Calculated properties

[r2SCAN+rVV10] clean (100)-oriented MgO surface, surface O atom (bonded to 5 Mg, and to Al of the adsorbate; 0.3 Å above the adsorbate-free surface's top heavy atom) beside intact adsorbed AlEt3, coverage 0.71 per nm²: smallest bond length d(O–Mg) = 2.17 angstrom, longest O–Mg bond length = 2.41 angstrom, d(O–Al_ads) = 1.87 angstrom